Calculated properties

When a C atom (bonded to 2 H, N and C; one of 4 alike) of intact adsorbed SiH2(NEt2)2 on clean C54-TiSi2(001) (adsorbate coverage of 0.64 per nm²) is calculated with r2SCAN on r2SCAN+rVV10 geometries (remark: the thin slab distorts; the surface is metastable, as it has a lower form; partly dissociated, with a bond stretched by over 18%), the Q_Bader of C (ground state) is 0.32 e, the Bader charge on C in the core-hole state, including the charge of the hole is -0.76 e, the core-hole-induced increase in the adsorbate's Bader electron count (overestimates CT) is 0.56 and the range of initial-state C 1s core-level shifts among like atoms (max − min) is 0.07 eV. When a C atom (in C7H13HfN2; bonded to 3 H and N; one of 2 alike) of the adsorbed product of the step O-Hf(C5H5)(NMe2)2* + NH3 → O-Hf(C5H5)(NH2)(NMe2)* + HNMe2 (earlier: HfCp(NMe2)3 binds at O-H and loses NMe2 as HNMe2) on hydroxylated α-cristobalite SiO2(101) (single silanols, 4.9 OH/nm²) (adsorbate coverage of 0.61 per nm²) is calculated with r2SCAN on r2SCAN+rVV10 geometries (remark: the product may have lower forms), the Q_Bader of C (ground state) is 0.42 e, the Bader charge on C in the core-hole state, including the charge of the hole is -0.75 e and the core-hole-induced increase in the adsorbate's Bader electron count (overestimates CT) is 0.10. We ran r2SCAN on r2SCAN+rVV10 geometries on a C atom (bonded to H, O and 2 C) of intact adsorbed iPrOH on amorphous Al2O3 with 7.2 F atoms/nm² (adsorbate coverage of 0.90 per nm²) (remark: one small patch, and a learned potential made the glass; the surface is metastable, as it has a lower form) and found that its Q_Bader of C (ground state) is 0.40 e, its Bader charge on C in the core-hole state, including the charge of the hole is -0.61 e and its core-hole-induced increase in the adsorbate's Bader electron count (overestimates CT) is 0.08. We ran r2SCAN on r2SCAN+rVV10 geometries on a C atom (in C6H18N3Si; bonded to 3 H and N; one of 6 alike) of reacted SiH(NMe2)3 (split into C6H18N3Si (on O) and H (on Ru)) on Ru(0001), with a quarter layer of O in hcp hollows (2×2) (coverage 0.99 per nm²) (remark: other products may be lower) and found that its Q_Bader of C (ground state) is 0.42 e and its range of initial-state C 1s core-level shifts among like atoms (max − min) is 0.36 eV. We ran r2SCAN on r2SCAN+rVV10 geometries on a C atom (bonded to H and 2 C, and to Ni of the surface; one of 2 alike) of intact adsorbed pyridine on clean (010)-oriented NiSi surface (Pnma convention, b shorter than a and c) (adsorbate coverage of 0.89 per nm²) (remark: the thin slab distorts; the surface is metastable, as it has a lower form) and found that its Q_Bader of C (ground state) is -0.13 e, its Bader charge on C in the core-hole state, including the charge of the hole is -1.23 e and its core-hole-induced increase in the adsorbate's Bader electron count (overestimates CT) is 0.79. We ran r2SCAN on r2SCAN+rVV10 geometries on a C atom (in C10H24N3W; bonded to 3 H and C; one of 6 alike) of the adsorbed product of the step N-H* + W(NtBu)2(NMe2)2 → N-W(NtBu)2(NMe2)* + HNMe2 on β-Si3N4(0001) termination carrying 6.0 NH2 + 6.0 NH per nm² (adsorbate coverage of 0.67 per nm²) (remark: the product may have lower forms) and found that its Q_Bader of C (ground state) is 0.00 e, its Bader charge on C in the core-hole state, including the charge of the hole is -1.09 e, its core-hole-induced increase in the adsorbate's Bader electron count (overestimates CT) is 0.13 and its range of initial-state C 1s core-level shifts among like atoms (max − min) is 0.24 eV. When a C atom (in C3H6O2; bonded to 3 H and C) of reacted EtCOOH (inserted into a surface Si-Si bond) on H/Si(100)-(2×1) (1 ML, one H per dimer atom) (adsorbate coverage of 0.85 per nm²) is calculated with r2SCAN on r2SCAN+rVV10 geometries (remark: other products may be lower), the Q_Bader of C (ground state) is 0.01 e, the Bader charge on C in the core-hole state, including the charge of the hole is -1.11 e and the core-hole-induced increase in the adsorbate's Bader electron count (overestimates CT) is 0.17. When a C atom (in C3H8HfN; bonded to 2 H, N and C) of the adsorbed product of the step O-H* + (O)2Hf(NEtMe)2* → (O)3Hf(NEtMe)* + HNEtMe (earlier: Hf(NEtMe)4 binds at O-H and loses NEtMe as HNEtMe, then the grafted group loses NEtMe as HNEtMe to another O-H) on hydroxylated (-111) face of monoclinic-phase HfO2 bearing 2.3 terminal and 2.3 bridging OH groups per square nanometer (adsorbate coverage of 0.76 per nm²) is calculated with r2SCAN on r2SCAN+rVV10 geometries (remark: the product may have lower forms), the Q_Bader of C (ground state) is 0.36 e, the Bader charge on C in the core-hole state, including the charge of the hole is -0.72 e and the core-hole-induced increase in the adsorbate's Bader electron count (overestimates CT) is 0.17. When a C atom (bonded to H, 2 C and Pt) of intact adsorbed Pt(MeCp)Me3 on bare Ir(111) surface (adsorbate coverage of 0.98 per nm²) is calculated with r2SCAN on r2SCAN+rVV10 geometries, the Q_Bader of C (ground state) is -0.08 e, the Bader charge on C in the core-hole state, including the charge of the hole is -1.22 e and the core-hole-induced increase in the adsorbate's Bader electron count (overestimates CT) is 0.79. We ran r2SCAN on r2SCAN+rVV10 geometries on a C atom (bonded to 2 H and 2 C; one of 2 alike) of intact adsorbed Ru(EtCp)2 on bare amorphous InGaZnO4 (coverage 0.86 per nm²) (remark: one small patch, and a learned potential made the glass; a bond of the surface opens) and found that its Q_Bader of C (ground state) is 0.06 e, its Bader charge on C in the core-hole state, including the charge of the hole is -1.09 e, its core-hole-induced increase in the adsorbate's Bader electron count (overestimates CT) is 0.12 and its range of initial-state C 1s core-level shifts among like atoms (max − min) is 0.07 eV. We ran r2SCAN on r2SCAN+rVV10 geometries on a C atom (in C2H5; bonded to 3 H and C) of reacted ZnEt2 (split into C2H5Zn (on Cu) and C2H5 (on Cu)) on bare Cu(111) surface (adsorbate coverage of 0.67 per nm²) (remark: other products may be lower) and found that its Q_Bader of C (ground state) is -0.03 e, its Bader charge on C in the core-hole state, including the charge of the hole is -1.11 e and its core-hole-induced increase in the adsorbate's Bader electron count (overestimates CT) is 0.47. We ran r2SCAN on r2SCAN+rVV10 geometries on a C atom (bonded to H, O and 2 C) of intact adsorbed iPrOH on bare NiAl(110) (coverage 1.08 per nm²) (remark: the hole is probably overscreened in this small cell) and found that its Bader charge on C in the core-hole state, including the charge of the hole is -0.63 e and its core-hole-induced increase in the adsorbate's Bader electron count (overestimates CT) is 0.42. When a C dopant on an O site (C_O) in monoclinic HfZrO4 (Pc) (polar orthorhombic phase, Hf and Zr in alternate (001) planes, charge +2, on the O site with 2 Hf at 2.12 to 2.24 Å and 2 Zr at 2.15 to 2.26 Å, atom: C with 2 O at 1.48 to 1.50 Å, 1 Hf at 2.18 Å and 2 Zr at 2.22 to 2.81 Å, part of the defect) is calculated with r2SCAN, the QTAIM atomic charge of C in the ground state is 0.01 e. We ran r2SCAN on r2SCAN+rVV10 geometries on a C atom (in CH3; bonded to 3 H, and to Ga of the surface) of reacted InMe3 (split into C2H6In (on As) and CH3 (on Ga)) on pristine GaAs (110) facet (adsorbate coverage of 0.74 per nm²) (remark: other products may be lower) and found that its Q_Bader of C (ground state) is -0.38 e, its Bader charge on C in the core-hole state, including the charge of the hole is -1.22 e and its core-hole-induced increase in the adsorbate's Bader electron count (overestimates CT) is 0.39. When a C atom (bonded to H and 2 C, and to Mo of the surface) of intact adsorbed CoCp2 on bare Mo(110) surface (adsorbate coverage of 0.89 per nm²) is calculated with r2SCAN on r2SCAN+rVV10 geometries (remark: partly dissociated, with a bond stretched by over 18%), the Q_Bader of C (ground state) is -0.24 e, the Bader charge on C in the core-hole state, including the charge of the hole is -1.22 e and the core-hole-induced increase in the adsorbate's Bader electron count (overestimates CT) is 0.86. When a C atom (bonded to 3 H and In; one of 3 alike) of intact adsorbed InMe3 on bare TiN(100) (coverage 0.86 per nm²) is calculated with r2SCAN on r2SCAN+rVV10 geometries (remark: the hole is probably overscreened in this small cell), the Bader charge on C in the core-hole state, including the charge of the hole is -1.26 e and the core-hole-induced increase in the adsorbate's Bader electron count (overestimates CT) is 0.48.